Calculated properties

compound & symmetry & system & method & result \\
\hline
rhombohedral Ga$_{2}$AlBP$_{4}$ & R3m & (11$\bar{2}$0) in-plane biaxial strain of -0.75% & AM05 & theoretical band gap 0.87 eV \\
tetragonal Hf$_{2}$ZrGeO$_{8}$ & I$\bar{4}$2m & - & HSE06 & V/N 10.8 Å³/atom \\
orthorhombic MgZrCo & Cmcm & - & r2SCAN+rVV10 & V/N 18.2 Å³/atom \\
tetragonal TiCuAl$_{2}$ & I$\bar{4}$m2 & - & PET-OMat-S (machine-learned potential) & wavenumber of the lowest-lying optical phonon at the Brillouin zone centre (negative if imaginary) 160.2 1/cm \\